Task: estimate the r2SCAN result for MgO5SiSn (Cc, #9) (remark: without LO-TO splitting).
Answer: highest optical phonon frequency at Γ 986 1/cm

Q: What does PBEsol give for the indium gallium arsenide In5Ga2As7 (R3m, #160) (remark: without LO-TO splitting)?
A: The highest optical phonon frequency at Γ is 250 1/cm.

Task: estimate the LDA result for ILiMgTe (R3m, #160) (remark: without LO-TO splitting).
Answer: highest optical phonon frequency at Γ 358 1/cm

Q: What does PET-OMAD-S (machine-learned potential) give for sodium auride (Fm-3m, #225) (remark: without LO-TO splitting)?
A: The highest optical phonon frequency at Γ is 158 1/cm.

Task: estimate the r2SCAN result for the barium silver arsenide Ba2AgAs (R-3m, #166) (remark: without LO-TO splitting).
Answer: highest optical phonon frequency at Γ 129 1/cm

Q: What does rVV10 give for ruthenium tetraoxide (I-42m, #121) (under 3 GPa) (remark: without LO-TO splitting)?
A: The highest optical phonon frequency at Γ is 918 1/cm.

Task: estimate the PBEsol result for CGe3PbSi3 (R3m, #160) (remark: without LO-TO splitting).
Answer: highest optical phonon frequency at Γ 729 1/cm

Q: What does MACE-MPA-0+D3(BJ) (machine-learned potential) give for Sr2ZnO3 (Pnma) (remark: without LO-TO splitting)?
A: The highest optical phonon frequency at Γ is 491 1/cm.

Q: What does rVV10 give for the barium bismuth oxide BaBi2O4 (C2/m, #12) (+1.2% (100) biaxial strain) (remark: without LO-TO splitting)?
A: The highest optical phonon frequency at Γ is 618 1/cm.

Task: estimate the PBEsol result for NbW5 (P-3m1) (remark: without LO-TO splitting).
Answer: highest optical phonon frequency at Γ 258 1/cm

Task: estimate the r2SCAN result for the sodium calcium lutetium hydride NaCaLuH6 (P-6, #174) (-0.5% (0001) biaxial strain) (remark: without LO-TO splitting).
Answer: highest optical phonon frequency at Γ 1264 1/cm

Q: What does r2SCAN+D3(BJ) give for the titanium tin telluride TiSn2Te6 (P-31m, #162) (remark: without LO-TO splitting)?
A: The highest optical phonon frequency at Γ is 222 1/cm.

Q: What does rVV10 give for ordered In0.25Al0.75P0.5Sb0.25As0.25 (Amm2, #38) (remark: without LO-TO splitting)?
A: The highest optical phonon frequency at Γ is 366 1/cm.

Q: What does PET-OMAD-S (machine-learned potential) give for ordered Sn0.5Ge0.5P (I-42d, #122) (remark: without LO-TO splitting)?
A: The highest optical phonon frequency at Γ is 345 1/cm.

Q: What does r2SCAN give for ordered Cs0.75Rb0.25Cl (Cmmm, #65) (remark: without LO-TO splitting)?
A: The highest optical phonon frequency at Γ is 143 1/cm.

Q: What does MACE-MPA-0 (machine-learned potential) give for the potassium lanthanum titanium oxide KLaTi2O6 (C2/m, #12) (remark: without LO-TO splitting)?
A: The highest optical phonon frequency at Γ is 788 1/cm.